First-principles data

PBE0@PBE gives a (001)-oriented surface of HfZrO$_4$ [#4] (10.4-Å-thick slab) a calculated electronic band gap of 5.21 eV.

HSE06@PBE predicts that a (0001)-oriented surface of alpha-quartz SiO$_2$ (5.5-Å-thick slab) has an EA of 4.21 eV. Experimentally, SiO2 (amorphous) has an electron affinity of 0.9 eV (298 K).

HSE06@PBE gives a two-dimensional crystal of In$_2$SeS [#160] (4-layer stack) (remark: doubtful) an EA of 4.31 eV.

rev-vdW-DF2 gives HfZr$_2$TiSe$_8$ [#10] a V/N of 24.1 Å^3/atom.

DFT-PBE gives LaGaSc2O6 [R3] a lattice parameter a of 5.478 angstrom and a cell parameter along the c axis of 14.23 angstrom.

DFT (LDA) predicts that a (110)-oriented surface of monoclinic In$_2$Ge$_2$O$_7$ (5.3-Å-thick slab) has an E$_{vac}$ − E$_{VBM}$ of 7.56 eV.

PBE+D3 predicts that BaSeS$_3$ [#11] has a calculated smallest direct gap of 0.812 eV.

DFT-r2SCAN predicts that a two-dimensional crystal of Sb$_2$S$_3$ [#12] (2-layer stack) has an E$_{vac}$ − E$_{VBM}$ of 6.04 eV.